Q: What does transition-state theory with Eckart tunneling on PW6B95-D3(BJ)//ωB97X-D3(BJ) (ωB97X-V for some structures) give for the gas-phase oxidative addition Ru(PhEt) + CH3OH → RuH(CH3O)(PhEt) (PhEt: ethylbenzene) (remark: the same calculation in ωB97M-V missed its lab check on rates; needs a change of spin, so may be far slower; may be far slower at low pressure)?
A: The log10 of the high-pressure-limit rate constant (cm³ molecule⁻¹ s⁻¹) for the singlet pathway at 100 °C is -15.6, the log10 of the high-pressure-limit rate constant (cm³ molecule⁻¹ s⁻¹) for the singlet pathway at 200 °C is -15.6, the log10 of the high-pressure-limit rate constant (cm³ molecule⁻¹ s⁻¹) for the singlet pathway at 300 °C is -15.6 and the log10 of the high-pressure-limit rate constant (cm³ molecule⁻¹ s⁻¹) for the singlet pathway at 400 °C is -15.5.

Task: estimate the transition-state theory with Eckart tunneling on ωB97M-V//ωB97X-D3(BJ) result for the gas-phase reaction HfCp2Cl2 + B(OH)(OSiH3)2 → Hf(OB(OSiH3)2)Cp2Cl + HCl (second reactant: a molecular model of boron's hydroxyl; surface modeled: silica) (remark: not checked against measurements).
Answer: log10(k∞/cm³ molecule⁻¹ s⁻¹) at 100 °C -20.1, log10(k∞/cm³ molecule⁻¹ s⁻¹) at 200 °C -19.4, log10(k∞/cm³ molecule⁻¹ s⁻¹) at 300 °C -19.0 and log10(k∞/cm³ molecule⁻¹ s⁻¹) at 400 °C -18.6

Task: estimate the transition-state theory with Eckart tunneling on PW6B95-D3(BJ)//ωB97X-D3(BJ) result for the gas-phase addition MoOCl4 + HI → Mo(OH)Cl4I (remark: not checked against measurements; may be far slower at low pressure).
Answer: log10(k∞/cm³ molecule⁻¹ s⁻¹) at 100 °C -27.2, log10(k∞/cm³ molecule⁻¹ s⁻¹) at 200 °C -24.4, log10(k∞/cm³ molecule⁻¹ s⁻¹) at 300 °C -22.5 and log10(k∞/cm³ molecule⁻¹ s⁻¹) at 400 °C -21.1

Q: What does transition-state theory with Eckart tunneling on PBE0-D3(BJ)//ωB97X-D3(BJ) give for the gas-phase ligand exchange Cu(iPr-amd) + SiH2Cl2 → CuCl + SiH2ClN(C(CH3)(NCH(CH3)2))(CH(CH3)2) (iPr-amd: N,N'-diisopropylacetamidinate) (remark: not checked against measurements; a lower saddle may exist; overstated, as the saddle lies below the reactants; the pair may be trapped as a complex)?
A: The log10(k∞/cm³ molecule⁻¹ s⁻¹) at 100 °C is -9.8, the log10(k∞/cm³ molecule⁻¹ s⁻¹) at 200 °C is -11.0, the log10(k∞/cm³ molecule⁻¹ s⁻¹) at 300 °C is -11.8 and the log10(k∞/cm³ molecule⁻¹ s⁻¹) at 400 °C is -12.5.